Compound & Space group & Case & measured & Theory & Remark & Result \\
\hline
MgCdAgInS4 & Cm, No. 8 & - & - & DFT-r2SCAN & - & mean Mg–neighbor distance (4 nearest neighbors) 2.455 Å; mean Cd–neighbor distance (4 nearest neighbors) 2.547 Å \\
MnCoNi6 & C2/m, No. 12 & neutral nickel vacancy (V_Ni) (next to 1 Co, 3 Mn and 8 Ni), 32-atom cell, from the pure elements & - & DFT-HSE06 & doubtful: it includes the strain energy of another functional's geometry & E_f 1.53 eV \\
BaMg2Si2 & I4/mmm, No. 139 & (100) surface, 11.5 Å film & - & MVS & doubtful & mean density of states in a window of roughly ±0.2 eV centred on EF 0.301 states/eV per atom \\
TiRuPtAl & P4mm, No. 99 & - & - & DFT-PBEsol & - & a 3.129 Å; c lattice constant 5.821 Å \\
cubic BaOsO3 & - & neutral osmium vacancy (V_Os), 35-atom cell, from the pure elements & - & rMS-RPBEl & doubtful: it includes the strain energy of another functional's geometry & E_f -2.87 eV \\
MnB & Cmcm & Cr substituting for Mn, 1 in 12 & - & DFT-PBEsol & - & substitutional energy 0.17 eV \\
CsPbBiCl6 & P312, No. 149 & (11-20) surface, 14.6 Å film & - & DFT-HSE06 & - & VBM depth below vacuum 7.59 eV \\
Sc3As2Te & P6_3/mmc, No. 194 & substitutional bromine impurity at the tellurium site (Br_Te), 1 in 8 & - & DFT (LDA) & doubtful: it includes the strain energy of another functional's geometry & substitutional energy -0.19 eV \\
cubic lanthanum aluminium oxide & - & - & LaAlO3 (R-3c): refractive index = 2 (single crystal, at 611 nm) & HSE06+BSE & - & index of refraction n at a wavelength of 589 nm accounting for electron-hole attraction 2.156 \\
Cd2OS & I-42d, No. 122 & substitutional phosphorus impurity at the sulfur site (P_S), 12.5% P & - & DFT-r2SCAN & - & total spin moment per cell 1 μB; largest atomic spin magnetic moment 0.280 μB \\
Ti4AuZnC2 & P-6m2, No. 187 & substitutional nitrogen impurity at the carbon site (N_C), 1 in 8 & - & DFT-HSE06 & doubtful: it includes the strain energy of another functional's geometry & substitutional energy -1.96 eV \\
TaNbCo4 & P-6m2, No. 187 & neutral niobium vacancy (V_Nb), 36-atom cell, from the pure elements & - & DFT-r2SCAN & - & E_f 2.25 eV \\
NaCu3ZrTeSeS2 & Cm, No. 8 & - & - & DFT-PBEsol & - & electron band mass 0.37 m_e \\
GdAg2 & I4/mmm, No. 139 & - & - & DFT-PBEsol & - & mean density of states in a window of roughly ±0.4 eV centred on EF 1.125 states/eV per atom; near-EF spin polarization -59.17 %; largest atomic spin magnetic moment 7.017 μB \\
TaNbW6 & Imm2, No. 44 & (010) surface, 11.2 Å film & - & DFT-HSE06 & doubtful: it includes the strain energy of another functional's geometry & specific surface energy 3.51 J m-2 \\
Be2Zn3SSe4 & I-4m2, No. 119 & (100) surface, 5.7 Å film & - & DFT-r2SCAN & - & VBM depth below vacuum 5.80 eV \\
Ba3SrTa2O9 & P-3m1, No. 164 & substitutional carbon impurity at the oxygen site (C_O) (6-fold site), 11.1% C & - & r2SCAN+rVV10 & - & computed width of the largest electronic gap close to EF 0.652 eV; computed electronic gap between occupied and empty levels 0.652 eV \\
BiSb5Te9 & P3m1, No. 156 & neutral antimony vacancy (V_Sb) (site 3 of 5), 45-atom cell & - & r2SCAN+D3(BJ) & - & average nearest-neighbor outward relaxation at the defect site -0.029 Å; maximum host-atom displacement Δr_max 0.167 Å \\
Ba3Sr5Bi8O20 & Pm, No. 6 & - & - & MACE-MPA-0 (machine-learned potential) & - & volume 21.5 Å³ per atom \\
Sr2PdIn2Sn4 & I4/mmm & (101) surface, 17.0 Å film & - & DFT-r2SCAN & - & computed VBM–CBM gap 0.00 eV \\
Ti2Pd2Sn & R-3m & (0001) surface, 14.2 Å film & - & r2SCAN+D3(BJ)-ATM & - & net magnetization 0.26 μB per atom \\
L10 NiFe & P4/mmm, No. 123 & substitutional rhenium impurity at the nickel site (Re_Ni), 25% Re & - & DFT-r2SCAN & - & a 2.526 Å; c lattice constant 3.637 Å; average bond length at the dopant site (12 nearest neighbors) 2.542 Å; relative change in mean atomic volume 3.973 % \\
Na2Li2SrP2 & R-3m, No. 166 & (11-20) surface, 8.8 Å film & - & SCAN+rVV10 & doubtful: it includes the strain energy of another functional's geometry & specific surface energy 0.81 J m-2 \\
In2GaN3 & P31m & neutral Ga vacancy, 36-atom cell & - & DFT (LDA) & doubtful: the moment doesn't fit the electron count, so bands are partly filled on this k-mesh & total spin moment per cell 2.854 μB; largest atomic spin magnetic moment 0.235 μB \\